First-principles data

1. phenacite-type Ge3N4: DFT (LDA) (remark: doubtful: it includes the strain energy of another functional's geometry) formation energy from the elements -0.4 eV per atom; vs experiment: Ge3N4 (phase not stated): formation enthalpy -15.1 kcal/mol (298 K)
2. rhombohedral Li-Tl-In compound Li5TlIn in R3m, No. 160, (11-20) slab, d_slab = 6.8 Å: DFT-r2SCAN (remark: doubtful) electronic density of states near the Fermi level (within about 0.2 eV) 0.472 states/eV per atom
3. orthorhombic GeSi3O8 in Pmmm, No. 47: DFT-PBE V/N 8 A^3/atom
4. rhombohedral Zn2AlCr3S8 (zinc aluminum chromium sulfide) in R-3m, No. 166: DFT-PBE V/N 18 A^3/atom
5. orthorhombic TiIrO4 (titanium iridium oxide) in Cmmm, No. 65, (010) slab, d_slab = 12.9 Å: RPBE (remark: doubtful: it includes the strain energy of another functional's geometry) surface energy γ 0.6 J/m2
6. orthorhombic Al3N2As in Imm2, No. 44, (100) slab, d_slab = 8.2 Å: MACE-MPA-0 (machine-learned potential) surface energy γ 1.1 J/m2
7. monoclinic HfTiSi2 (hafnium titanium silicide) in P21/m, No. 11, (010) slab, d_slab = 5.6 Å: DFT-PBE average distance from each atom to its closest neighbor 2.497 angstrom, slab thickness between the outermost nuclei 3.964 angstrom, minimum atomic pair distance r_min 2.392 angstrom
8. trigonal Mo-Ru-Ir-Al compound MoRu2Ir2Al4 in P3m1, No. 156, neutral Al monovacancy (next to 1 Ir, 3 Mo and 6 Ru), cell size N_atoms = 36: DFT-r2SCAN average nearest-neighbor outward relaxation at the defect site -0.246 angstrom, max. displacement of host atoms 1.150 angstrom
9. B20 CoGe, (001) slab, d_slab = 6.9 Å: DFT (LDA) vacuum work function 4.5 eV
10. cubic SiGe7 in P-43m, No. 215: DFT-PBE (remark: doubtful) Voigt–Reuss–Hill shear modulus 43.78 GPa, isotropic Young's modulus in the Voigt–Reuss–Hill (VRH) scheme 105.7 GPa, Voigt-Reuss-Hill Poisson ratio ν_VRH 0.207, HV (empirical estimate) 6.611 GPa, aggregate compressional wave velocity VP 5.013 km s⁻¹, transverse elastic wave velocity in the polycrystal 3.048 km s⁻¹
11. monoclinic TaMoSe4 (tantalum molybdenum selenide) in Cm, No. 8, 2D sheet, layer count 1: optB88-vdW (remark: doubtful: it includes the strain energy of another functional's geometry) formation energy from the elements -0.6 eV per atom
12. Cd3ZnS4 in P3m1, Ga substituting for Zn, under -2.4% of biaxial strain in the (0001) plane (on the ordered crystal's own axes), 1 in 4: DFT-PBE (remark: doubtful: it includes the strain energy of another functional's geometry) substitutional energy 1.2 eV
13. HfSnS4 in Imma: PET-OMAD-S (machine-learned potential) compression modulus 43 GPa
14. SiO2, (110) thin film, ≈12 Å thick, O → S substitution at the outermost O sites: DFT-r2SCAN valence band maximum below the vacuum level 7.4 eV
15. trigonal In3GaTe2Se2 in P3m1, No. 156, neutral In monovacancy (site 3 of 3), vs. pure elements, 32 atoms/cell: DFT (LDA) (remark: doubtful: it includes the strain energy of another functional's geometry) ΔEf 2.0 eV
16. CuAl2-type CrSb2, neutral Sb on the Cr site, Cr-rich environment, 24 atoms per supercell: DFT-r2SCAN (remark: doubtful: it includes the strain energy of another functional's geometry) ΔEf 2.4 eV